Computed values

r2SCAN meta-GGA gives RhCuS₂ (space group P3m1) a formation energy of -0.41 eV per atom.
r2SCAN meta-GGA gives Y₂Si (space group Amm2) a formation energy of -0.63 eV per atom.